{"formula": "underdense amorphous InGaZnO₄ of density 5.24 g/cm³", "case": "In atom (bonded to 5 O; 3.05 Å from the defect) at an O vacancy (charge +2; the missing O was bonded to 1 In, 1 Ga and 1 Zn; nearest metals In at 2.3 Å, Zn at 2.4 Å, Ga at 2.8 Å, In at 3.1 Å and Ga at 3.4 Å)", "xc": "r2SCAN", "remark": "such values missed their lab check, which had only other elements; a learned potential made the glass", "¹¹⁵In NMR quadrupolar coupling parameter C_Q [MHz]": 184, "electric-field-gradient (EFG) asymmetry η": 0.83}